Calculated properties

crystal	system	theory	remark	d_min(N-Mo) at the N solute [Å]	Bader charge on the N solute atom [e]	Voronoi cell volume of the N solute [Å^3]
N at the coincidence interface of Mo(110) with N-terminated WC-type TaN(0001)	optimal segregation site, A = 1.05 nm² per solute, coincidence lattice of 15:14 surface meshes, azimuthal rotation 0.4°, TaN strained by 1.4% and -0.7%	DFT-r2SCAN	an idealized interface, with no sites tried inside the TaN	2.06	-1.54	9.4